DFT results

CaMg2P2O8 [P-3] | DFT-HSE06 | softest optical mode frequency at q = 0 (negative if unstable): 100.3 1/cm